Simulation summary

Calculations on tetragonal CaZnAsF (P4/nmm) with r²SCAN yield a modulus of elasticity in shear of 34.4 GPa, a Young's modulus of 87.8 GPa, a Poisson's ratio of 0.28, a density of 4.78 g/cm³, a bulk modulus of 65.2 GPa and a universal anisotropy of 0.71.
With r²SCAN, we obtain for Hf3Fe2Pd2As4 (Pm) a DOS at the Fermi level (SOC included) of 0.16 per eV per atom.
With r²SCAN, we obtain for hexagonal LaNi2Rh3 (P6/mmm) a L* of 86, a colour parameter a* of -2, a yellowness (b*) of 4 and a CIE 1976 a,b chroma of 5.
With r²SCAN, we obtain for orthorhombic Mg3Cu4P4 (Immm) a formation energy per atom of -0.35 eV/atom.
With r²SCAN, we obtain for rhombohedral cesium lead fluoride an elastic constant C11 of 47.4 GPa, an elastic constant C12 of 38.5 GPa, an elastic constant C13 of 23.1 GPa, an elastic constant C33 of 39.8 GPa, an elastic constant C44 of 8.1 GPa and an elastic constant C14 of -0.4 GPa.
With r²SCAN+SOC, we obtain for triclinic C22H32N4O4 (P-1) an Eg (r2SCAN+SOC) of 3.52 eV.
With r²SCAN+rVV10, we obtain for rhombohedral NiSc7Br12 (R-3) an average Bader volume per Ni atom of 27.7 Å³, an average Bader volume per Sc atom of 11.6 Å³ and an average Bader volume per Br atom of 34.0 Å³.
With r²SCAN+U shifted to the HSE06 gap, we obtain for triclinic rubidium hexafluorotungstate(V) (RbWF6) (P-1) a RI at 589 nm (vibration direction 28° from a) of 1.57, a refractive index at 589 nm in a direction 39° from the b axis of 1.58 and a n (λ = 589 nm, E at 57° to c) of 1.60.
With r²SCAN, we obtain for trigonal Rb3HgZn2F9 (P-3m1) a formation energy per atom of -2.60 eV/atom.
Calculations on monoclinic RbAgZrSe3 (P2_1/m) with r²SCAN+rVV10 yield a zz component of the Zr electric-field-gradient tensor in its principal axis system of -4.78 ×10²¹ V/m², an asymmetry parameter of the electric field gradient at Zr of 0.50, a Zr quadrupolar coupling magnitude of 20.3 MHz and a highest-frequency Zr NQR line of 5.84 MHz.
Calculations on triclinic AuTeCl7 (P-1) with r²SCAN+SOC yield a magnitude of the valence-band spin splitting of 0.00 meV, a valence-band linear Rashba/Dresselhaus spin-splitting coefficient of 0.00 eV Å, an energy separation of the spin-split conduction bands of 0.00 meV and a conduction-band spin-splitting constant α of 0.00 eV Å.
With r²SCAN+rVV10, we obtain for monoclinic Co(BC4N4)2·2H2O (C2) a zz component of the Co electric-field-gradient tensor in its principal axis system of -13.1 ×10²¹ V/m², an asymmetry parameter of the electric field gradient at Co of 0.27, a Co quadrupolar coupling magnitude of 133 MHz and a highest-frequency Co NQR line of 28.2 MHz.
Calculations on cubic neptunium hexaboride (NpB6) (Pm-3m) with r²SCAN yield a nearest-neighbour B–B distance of 1.63 Å and a minimum Np–B interatomic distance of 3.01 Å.
With r²SCAN, we obtain for Sc8CAs3Se4 (R-3m) a L* of 65, a colour parameter a* of -3, a yellowness (b*) of 0.00 and a CIE 1976 a,b chroma of 3.
With r²SCAN, we obtain for hexagonal Zr2Ga (P6_3/mmc) a N_4d(EF) of Zr in states/(eV·Zr atom) of 1.22, a N_4s(EF) of Ga in states/(eV·Ga atom) of 0.026 and a N_4p(EF) of Ga in states/(eV·Ga atom) of 0.21.
With r²SCAN+U, we obtain for triclinic KSn2MoF8 (P-1) an average volume per atom of 16.5 Å³ per atom.